crystal; case; functional; result
polar orthorhombic HfO2 (space group 29) with a cation-site Ce fraction of 6.25%; (111) film, -1% epitaxial strain, one Hf30Ce2O64 SQS supercell; r2SCAN+rVV10; "mass per unit volume 10.392 g/cm³; effective polar phonon frequency 310 cm^-1"
Hf0.5Zr0.5O2 with the monoclinic P21/c structure, N incorporated on 9.38% of anion sites, O-site vacancies (4.69%) providing charge compensation; zero external stress, random alloy modelled by one Hf16Zr16O55N6 SQS; r2SCAN+rVV10; "mass per unit volume 7.859 g/cm³; effective polar phonon frequency 350 cm^-1"
wurtzite GaN with Ca on 16.7% of the cation sites and Si on 16.7% of the cation sites; (0001) film at -2% biaxial strain, one quasi-random Ga32Ca8Si8N48 cell; r2SCAN+rVV10; "mass per unit volume 5.201 g/cm³; effective polar phonon frequency for E ⊥ c 542 cm^-1; effective polar phonon frequency along c 492 cm^-1"